Simulation summary

Within GGA-PBE, Ta3NbO10 in Pm (at 5 GPa) is found to have a hole mass (harmonic mean over directions) of 1.954 m_e.

trigonal Sn3N4 in P31c, trigonal was studied in DFT-LDA (remark: doubtful), where its hole mass (harmonic mean over directions) equals 1.491 m_e.

Within mBJ, monoclinic Ag3AsS3 in C2/c, monoclinic (-1% [001] uniaxial strain) (remark: doubtful) is found to have a hole mass (harmonic mean over directions) of 1.738 m_e.

Within GGA-PBE, rhombohedral AlInO3 in R32, rhombohedral (-3.6% isotropic strain within the (10-10) plane) (remark: doubtful) is found to have a hole mass (harmonic mean over directions) of 1.532 m_e.

orthorhombic BAl3As4 in Amm2, orthorhombic was studied in GLLB-SC, where its hole mass (harmonic mean over directions) equals 0.222 m_e.

Within GLLB-SC, ilmenite-type ZnSnO3 in R-3 (+1% biaxial strain in the (0001) plane) is found to have a hole mass (harmonic mean over directions) of 3.896 m_e.

tetragonal ordered In0.5Ga0.5P in P-4m2, tetragonal was studied in WC, where its hole mass (harmonic mean over directions) equals 0.158 m_e.

Ga2S2Te in I41md (+2.4% biaxial strain in the (001) plane) was studied in GGA-PBEsol (remark: doubtful), where its hole mass (harmonic mean over directions) equals 1.898 m_e.

Within GGA-PBEsol, cubic CdLiP in F-43m, cubic (cell parameters taken from LiZnP) is found to have a hole mass (harmonic mean over directions) of 0.203 m_e.

Within GGA-PBEsol, monoclinic Ga3Sc2YN6 in C2, monoclinic (+1.5% isotropic strain within the (010) plane) is found to have a hole mass (harmonic mean over directions) of 0.403 m_e, an energy relative to the unstrained cell of 6.041 meV/atom and a mean in-plane stress, positive in tension of 5.964 GPa.

MgCdTe2 in P3m1 (+0.75% biaxial strain in the (0001) plane) was studied in WC, where its hole mass (harmonic mean over directions) equals 0.356 m_e.

Within GGA-PBE, rhombohedral ordered Mg0.2Zn0.8O in R3m, rhombohedral (ε_biax = +3% in the (0001) plane, all other strains zero) is found to have a hole mass (harmonic mean over directions) of 0.513 m_e, an energy relative to the unstrained cell of 18.91 meV/atom and a mean in-plane stress, positive in tension of 7.941 GPa.

Within DFT-LDA, orthorhombic HgCd2F6 in Immm, orthorhombic (remark: doubtful) is found to have a hole mass (harmonic mean over directions) of 4.556 m_e.

Within r²SCAN, an ultrathin sheet of CdSnSe2 (cell parameters taken from SnHgSe2) is found to have a hole mass (harmonic mean over directions) of 0.653 m_e.

An ultrathin sheet of GeBi2Te4 (+2% uniaxial strain along the shortest lattice vector, other dimensions fixed) was studied in GGA-PBEsol, where its hole mass (harmonic mean over directions) equals 0.629 m_e, its energy relative to the unstrained cell equals 2.131 meV/atom and its uniaxial stress, positive in tension equals 1.653 N/m.

Within rev-vdW-DF2, ScTaN2F2 in P-4m2 (remark: doubtful) is found to have a hole mass (harmonic mean over directions) of 0.935 m_e.

cubic perovskite PbKCl3 was studied in vdW-DF-cx, where its hole mass (harmonic mean over directions) equals 0.171 m_e, its shear modulus (Hill average) equals 9.24 GPa, its Young's modulus (Hill average) equals 25.05 GPa, its elastic constant C11 equals 69.65 GPa and its elastic constant C12 equals 8.58 GPa.

Within GGA-PBEsol, monoclinic ZnSiO3 in Cm, monoclinic (remark: doubtful) is found to have a hole mass (harmonic mean over directions) of 1.375 m_e.

Within SCAN, β-quartz SiO2 (+0.75% isotropic strain within the (10-10) plane) (remark: doubtful) is found to have a hole mass (harmonic mean over directions) of 2.788 m_e.

rhombohedral ZrPb4O6 in R-3c, rhombohedral was studied in GGA-PBEsol, where its hole mass (harmonic mean over directions) equals 0.855 m_e.

Within r²SCAN, Zr3TiO8 in Amm2 (remark: doubtful) is found to have a hole mass (harmonic mean over directions) of 1.697 m_e.

Within DFT-LDA, monoclinic GaAlIn3Y3N8 in Cm, monoclinic (+1.2% [001] uniaxial strain) (remark: doubtful) is found to have a hole mass (harmonic mean over directions) of 1.296 m_e.

trigonal Se in P3221 (-2.25% uniaxial strain along [11-20]) was studied in GLLB-SC (remark: doubtful), where its hole mass (harmonic mean over directions) equals 0.396 m_e. As measured, unstrained Se (trigonal, P3121) has a hole mass of 1.4 m_e (density-of-states).

Within r²SCAN, orthorhombic Hf3Pb3N8 in Imm2, orthorhombic (remark: doubtful: the gap is so narrow that the bands may be inverted) is found to have a hole mass (harmonic mean over directions) of 0.475 m_e.

Li2CdSnS4 in Pmn21 (+3% biaxial strain in the (010) plane, other dimensions held) was studied in GGA-PBEsol, where its hole mass (harmonic mean over directions) equals 0.737 m_e.

tetragonal NbYO4 in P-4m2, tetragonal (pressure: 8 GPa) was studied in GGA-PBE (remark: doubtful), where its hole mass (harmonic mean over directions) equals 1.374 m_e.

monoclinic PbSeO3 in P2_1/m, monoclinic was studied in rev-vdW-DF2, where its hole mass (harmonic mean over directions) equals 2.034 m_e.

goethite (HFeO2) in Pnma was studied in GGA-PBE, where its hole mass (harmonic mean over directions) equals 1.427 m_e and its largest spin moment on one atom equals 3.398 μB. When it is measured, the ordered moment is 3.8 μB (goethite, for Fe).

Al5PAs4 in Cm (on the lattice of Ga5PAs4) was studied in TPSS, where its hole mass (harmonic mean over directions) equals 0.275 m_e.

Within DFT-LDA, orthorhombic GeSi2O6 in C222, orthorhombic (pressure: 9 GPa) (remark: doubtful) is found to have a hole mass (harmonic mean over directions) of 2.252 m_e.

Within DFT-LDA, cubic perovskite AlYO3 in Pm-3m, cubic is found to have a hole mass (harmonic mean over directions) of 0.720 m_e, a shear modulus (Hill average) of 162.0 GPa, a Young's modulus (Hill average) of 392.9 GPa, an elastic constant C11 of 428.3 GPa and an elastic constant C12 of 127.8 GPa.

Ba2LaNbO6 in C2/m (-1% biaxial strain in the (001) plane) was studied in RPBE (remark: doubtful), where its hole mass (harmonic mean over directions) equals 3.810 m_e.